DFT results

When Al-site Zn (Zn_{Al}) in AgAlSSe (space group I2₁2₁2₁, No. 24) (1 in 8) is calculated with r2SCAN meta-GGA (remark: doubtful: the moment doesn't fit the electron count, so bands are partly filled on this k-mesh), the calculated maximum gap around the Fermi energy is 2.050 eV and the calculated energy gap between occupied and unoccupied states is 0.000 eV.
When Lu substituting for La in LaCuO3 (space group R-3c) (1 in 8) is calculated with DFT (PBEsol), the DOS near EF (about ±0.4 eV) is 0.277 states/eV per atom.
We ran r2SCAN+rVV10 on a neutral Sb vacancy (site 3 of 6) in In2GaSb3 (space group P3m1) (36-atom cell) and found that its calculated energy gap between occupied and unoccupied states is 0.000 eV.
When a (100)-oriented Pd₄Au₅ surface (space group I4/mmm, No. 139) (12.8 Å film) is calculated with HSE03 (remark: doubtful: it includes the strain energy of another functional's geometry), the surface energy γ is 1.38 J/m^2.